PET-MAD-S 1.6 (machine-learned potential) gives Ti3Ge2Si (space group P63/mmc) a wavenumber of the lowest-lying optical phonon at the Brillouin zone centre (negative if imaginary) of 76.72 cm⁻¹. EAM (force field) gives TiMo (space group Cmmm) (+1% axial strain in the [010] direction) (remark: doubtful: it relaxed to a cell whose proportions differ from the given one's by over 8%) a wavenumber of the lowest-lying optical phonon at the Brillouin zone centre (negative if imaginary) of 108.4 cm⁻¹. PBEsol predicts that nickeline (NiAs) (space group P63/mmc) ((10-10)-plane biaxial strain: +2%, cell clamped out of plane) has a wavenumber of the lowest-lying optical phonon at the Brillouin zone centre (negative if imaginary) of 100.8 cm⁻¹. PET-OMat-S (machine-learned potential) predicts that ScPb2TaO6 (space group Amm2) (under biaxial strain of +1% in the (001) plane) has a wavenumber of the lowest-lying optical phonon at the Brillouin zone centre (negative if imaginary) of 39.02 cm⁻¹. PET-OMAD-S (machine-learned potential) predicts that InAl2 (space group I4/mmm) has a wavenumber of the lowest-lying optical phonon at the Brillouin zone centre (negative if imaginary) of 35.33 cm⁻¹. PET-OMAD-S (machine-learned potential) gives SnPbSeTe (space group P4/mmm) a wavenumber of the lowest-lying optical phonon at the Brillouin zone centre (negative if imaginary) of -78.39 cm⁻¹. PET-OMat-S+D3(BJ) (machine-learned potential) predicts that wurtzite InN (space group P63mc) has a wavenumber of the lowest-lying optical phonon at the Brillouin zone centre (negative if imaginary) of 90.21 cm⁻¹. PET-MAD-S 1.6 (machine-learned potential) gives Ga6N5P (space group Cm) a wavenumber of the lowest-lying optical phonon at the Brillouin zone centre (negative if imaginary) of 103.8 cm⁻¹.